{"compound": "a-In-Zn-O (cation ratio In:Zn = 2:1)", "system": "In atom (bonded to 6 O; 3.69 Å from the defect) at interstitial H (charge -1; as H on metal; nearest metals Zn at 1.7 Å, In at 1.9 Å, Zn at 2.8 Å, Zn at 3.0 Å and Zn at 3.4 Å)", "method": "r2SCAN meta-GGA", "remark": "such values missed their lab check, which had only other elements; a learned potential made the glass; usually not the lowest form at this charge; includes a lasting rearrangement of the glass", "¹¹⁵In quadrupole coupling C_Q (eQV_zz/h) [MHz]": 176, "electric field gradient asymmetry parameter": 0.62}
{"compound": "amorphous Ga-Zn oxide (Ga:Zn = 1:5)", "system": "O atom (bonded to 1 Ga and 3 Zn; to 1 Ga and 2 Zn without the defect; 2.50 Å from the defect) at an O vacancy holding two H (charge +2; as one H on metal and a hydroxyl; the missing O was bonded to 1 Ga and 3 Zn; nearest metals Ga at 1.7 Å, Zn at 2.1 Å, Zn at 2.1 Å, Zn at 2.3 Å and Zn at 3.4 Å)", "method": "HSE06 on r²SCAN geometries", "remark": "such values missed their lab check; a learned potential made the glass", "¹⁷O quadrupolar coupling constant C_Q [MHz]": -3.49}
{"compound": "a free-standing (101) film of 4 cation layers cut from polar orthorhombic (Pca21) HfO2", "system": "polar axis c, 1×2 cell, with 1 × (O²⁻ added on the positive face and O²⁻ taken off on the negative face) per 73 Å² cell", "method": "r²SCAN+rVV10", "remark": "not checked against measurements; it may have no barrier to the lower form; only metastable", "E_rel with respect to the lowest minimum located for this film [meV per cation]": 80}
{"compound": "F at the Cu(111)/Ta-terminated rock-salt TaN(111) coincidence interface", "system": "Γ = 1/0.72 atoms/nm², 13:9 interface supercell, twisted by 13.9°, TaN lattice strained -2.3% and -2.3%", "method": "RPBE", "remark": "the same calculation in r2SCAN missed its lab check; an idealized interface, with no sites tried inside the TaN; the partner has distorted; the conductor would break within itself first", "ΔW_sep per solute atom (Rice-Wang), solute on the TaN fracture surface, negative for embrittlement [eV]": -2.67}
{"compound": "a-In–Ga–Zn–O with cation ratio In:Ga:Zn = 3:1:1", "system": "Zn atom (bonded to 4 O; 3.67 Å from the defect) at an O vacancy (charge 0; the missing O was bonded to 3 In; nearest metals In at 1.7 Å, In at 1.9 Å, In at 2.0 Å, In at 3.6 Å and Zn at 3.7 Å)", "method": "r2SCAN meta-GGA", "remark": "not checked against measurements; a learned potential made the glass; with the core hole its sign may differ", "initial-state zinc 1s core-electron binding energy minus its mean value in the film without defects [eV]": 0.22, "initial-state Zn 1s core-level shift (CLS) from the same atom's binding energy in the pristine structure [eV]": 0.07}
{"compound": "Ti diffusion along the Σ7(321)[1̄11] STGB in fcc Al", "method": "RPBE", "remark": "the same calculation in r2SCAN missed its lab check; metastable, as the host can rebuild around the defect", "energy difference between the substitutional Ti–vacancy pair on Al sites and the most stable state of Ti there [eV]": 0.36}
{"compound": "CH₃OH* → CH₃* + OH* on Mo(321) precovered with 6.3 Br atoms/nm²", "system": "lateral cell area: 1.11 nm²", "method": "rev-vdW-DF2", "remark": "this method missed its lab check on clean surfaces' barriers; a structure isn't fully relaxed; the layer rearranges into a higher form than its reference, and a lower one may exist; a lower path, on which other bonds change too, may exist; any barrier to entering the layer is left out", "ETS − E(gas-phase reactant) [eV]": 0.27}
{"compound": "a-In–Ga–Zn–O with cation ratio In:Ga:Zn = 1:1:2", "system": "O atom (bonded to 1 In, 1 Ga and 2 Zn; 3.09 Å from the defect) at interstitial H (charge +1; as a hydroxyl; nearest metals Ga at 2.4 Å, Zn at 2.5 Å, Ga at 2.7 Å, Zn at 2.8 Å and In at 2.9 Å)", "method": "r2SCAN meta-GGA", "remark": "not checked against measurements; a learned potential made the glass; without the cell's charged background, about 0.2 eV higher per unit of positive charge; with the core hole its sign may differ", "initial-state oxygen 1s core-electron binding energy minus its mean value in the film without defects [eV]": 0.75, "initial-state O 1s core-level shift (CLS) from the same atom's binding energy in the pristine structure [eV]": 0.27}
{"compound": "Al-terminated D0₂₃-ZrAl₃(110) with adsorbed Al(CH₃CH(CH₂)CH₃)3I", "method": "rev-vdW-DF2", "remark": "this method missed its lab check; an adsorbate has partly split", "formation energy relative to Al(s), CH₄(g), HI(g) and H₂(g) [eV]": 4.82}
{"compound": "hydroxylated (101) surface of α-cristobalite SiO₂, 4.9 OH nm⁻², all single silanols", "system": "reaction O-Si(OEt)3* → O-SiH(OEt)2* + MeCH=O (β-hydride elimination; following O-H* + Si(OEt)4 → O-Si(OEt)3* + EtOH; the grafted Si is bonded to one O of the surface), lateral cell area of 1.63 nm²", "method": "rev-vdW-DF2//r²SCAN+rVV10", "remark": "not checked against measurements", "ΔE_rxn (separated products) [eV]": 2.10, "reaction energy to the adsorbed products, before desorption [eV]": 1.76, "energy required to desorb the gaseous product [eV]": 0.34}
{"compound": "β-SiC", "system": "Sc substitutional on Si (Sc_Si), 3C polytype, charge 0, spin 1/2, about C3v symmetry, nucleus: Si with 4 C at 1.88 Å, 4.53 Å from the atom with the most spin, mean of 3 alike", "method": "PBEsol on HSE06 geometries", "Voronoi atomic spin population ρ [electrons]": 0.007}
{"compound": "clean GaAs (110) facet", "system": "reaction Zn(CH3)2(g) → ZnCH3* + CH3* (dissociative adsorption; ZnCH3 goes to the As atom and CH3 to the Ga atom) at two top atoms that face each other across a trough (bare Ga and bare As), lateral cell area of 1.35 nm²", "method": "r²SCAN+rVV10", "R(Zn-As) in the transition-state geometry, new bond [Å]": 2.72, "R(C-Ga) in the transition-state geometry, new bond [Å]": 2.24, "d(Zn–C) at the TS (bond cleaved) [Å]": 2.06, "lower bound on the imaginary mode frequency at the first-order saddle point [cm⁻¹]": 181}
{"compound": "a-In–Ga–Zn–O with cation ratio In:Ga:Zn = 5:1:6", "system": "Zn atom (neighbours O at 1.97, 1.99 and 2.03 Å; H at 1.54 Å; nearest metal Zn at 2.97 Å; 1.54 Å from the defect) at an O vacancy with one H 2.6 Å away (charge -1; as H on metal; the missing O was bonded to 2 In and 2 Zn; the metals nearest to the vacant site are In at 1.6 Å, In at 1.9 Å, Zn at 2.6 Å, Zn at 2.7 Å and Zn at 2.9 Å)", "method": "HSE06 on r²SCAN geometries", "remark": "such values missed their lab check; a learned potential made the glass; it may ionize in a larger cell; metals trap two of the electrons, and in HSE06 such forms are almost never as stable as charge +1", "⁶⁷Zn NQCC (C_Q) [MHz]": -26.4, "electric field gradient asymmetry parameter": 0.31}
{"compound": "a-In–Ga–Zn–O with cation ratio In:Ga:Zn = 2:1:3", "system": "O atom (neighbours Zn at 1.89 Å (which has 4 O), Ga at 2.10 Å (5 O), In at 2.19 Å (5 O), In at 2.37 Å (6 O), Zn at 2.50 Å (5 O)), pristine, quenched model 5, 1 eV broadening, energies calibrated against the measured ZnO peak", "method": "r²SCAN with half a core hole", "remark": "such values missed their lab check; a learned potential made the glass", "leading-edge position of the O K-edge XAS at σ_abs = 0.25 Mb [eV]": 531.42, "spectral centroid Ec of the oxygen K-edge absorption in the range 528 to 548 eV [eV]": 538.57, "X-ray absorption peak energy Ep (O K edge, 1st of 2 peaks) [eV]": 533.4, "energy of the 2nd of 2 maxima in the oxygen K-edge X-ray absorption spectrum [eV]": 539.5}
{"compound": "2H-MoS2", "space_group": "P63/mmc", "system": "N on S's site next to Se on S's site, 2H polytype, at the measured lattice, charge 0, C1 symmetry", "method": "r2SCAN meta-GGA", "average N–Mo bond length over 3 bonds to the defect N [Å]": 2.004, "net spin magnetic moment [μB]": 1}
{"compound": "SiH₂I₂* → SiH₂I* + I* on Co/Si-terminated CoSi(100) with 2.6 acac per nm²", "system": "1.56 nm² cell, acac: acetylacetonate", "method": "harmonic transition-state theory on rev-vdW-DF2", "remark": "this method missed its lab check on clean surfaces' barriers; the layer rearranges into a higher form than its reference, and a lower one may exist", "log10 kb (s⁻¹ per site, unit coverages) at 300 °C": 10.6}
{"compound": "Rh", "space_group": "Fm3̄m", "system": "Cu-N pair (Cu on Rh's site and interstitial N), 108-site cell, d_pair = 2.03 Å, 4 host neighbors in common, CN(N–Rh) = 5", "method": "RPBE on rescaled r²SCAN geometries", "remark": "not checked against measurements", "binding energy (positive for attraction) [eV]": 0.126}
{"compound": "bare AlN(10-10)", "system": "O atom (bonded to C, and to Al of the surface; O-C 1.33 Å, O-surface Al 1.77 Å; one of 2 alike) of intact adsorbed W(CO)6, coverage 1.08 per nm²", "method": "HSE06 ΔSCF on r²SCAN+rVV10 geometries", "remark": "its lab check passed, but had no case like this; at best metastable, as a reacted form is lower; a bond of the surface opens", "O 1s binding energy (referenced to the vacuum level of the adsorbate-free surface, calibrated to one measured line) [eV]": 535.92}
{"compound": "hydroxylated anatase TiO₂(001) at a terminal OH coverage of 4.7 nm⁻²", "system": "N atom (bonded to 3 H, and to Ti of the surface) of intact adsorbed NH3, θ = 0.78 nm⁻²", "method": "HSE06 ΔSCF on r²SCAN+rVV10 geometries", "remark": "not checked against measurements; the real surface's full reconstruction is left out; at best metastable, as a reacted form is lower", "XPS chemical shift of N 1s vs. N bonded to 3 H in NH₃(g) [eV]": 0.47}
{"compound": "ordered Mg₀.₅Zn₀.₅Se", "space_group": "P4̄m2", "system": "Sc substitutional on Mg (Sc_Mg), ordered compound, μi set to the pure elements", "method": "rev-vdW-DF2 with HSE06 band edges", "remark": "not checked against measurements", "formation energy with the Fermi level at midgap [eV]": -0.59, "favored charge state for the Fermi level at the gap center [e]": 1}
{"compound": "polar orthorhombic (Pca21) ZrO2 with Nb on 6.25% of the cation sites and N on 3.12% of the anion sites", "system": "stress-free, one quasi-random Zr30Nb2O62N2 cell, uniform polarization reversal through the tetragonal structure", "method": "HSE06 on r²SCAN+rVV10 geometries", "remark": "not checked against measurements", "polarization reversal barrier [meV per formula unit]": 35.2}
{"compound": "SiH₃CH₃* splitting into CH₃* and SiH₃* on the (112) facet of tetragonal MoSi₂, Si-terminated, with 12.1 O per nm² preadsorbed", "system": "lateral cell area: 1.24 nm²", "method": "harmonic transition-state theory on rev-vdW-DF2", "remark": "this method missed its lab check on clean surfaces' barriers; the surface itself rearranges; the layer rearranges into a higher form than its reference, and a lower one may exist; the layer has a lower arrangement that the search missed; may include a further rebuilding of the surface; only an estimate, as no saddle converged", "log10 kb (s⁻¹ per site, unit coverages) at 300 °C": -4.6}
{"compound": "hydroxylated α-Al2O3(0001), with 15.3 bridging OH per nm²", "system": "C atom (in a molecule with no bond to the surface; bonded to 3 H and Si; one of 3 alike) of intact adsorbed SiMe3(OEt), coverage 0.73 per nm²", "method": "HSE06 ΔSCF on r²SCAN+rVV10 geometries", "remark": "its lab check passed, but had no case like this", "C 1s binding energy (referenced to the vacuum level of the adsorbate-free surface, calibrated to one measured line) [eV]": 289.01}
{"compound": "h-BN", "space_group": "P6₃/mmc", "system": "Mg–vacancy defect pair (Mg_B–V_N), at the measured lattice, charge -1, spin 1/2, about Cs symmetry, nucleus: B with 3 N at 1.43 Å, 2.42 Å from the atom with the most spin", "method": "HSE06 hybrid DFT", "remark": "in a test radical the isotropic part was over 25% off the all-electron value", "A(¹¹B) principal value (smallest in magnitude) [MHz]": 0.06, "intermediate-magnitude principal value of the ¹¹B hyperfine tensor [MHz]": 1.29, "¹¹B principal hyperfine component Azz (largest in magnitude) [MHz]": 9.91, "core-polarization correction to the ¹¹B Fermi-contact hyperfine coupling [MHz]": -5.23}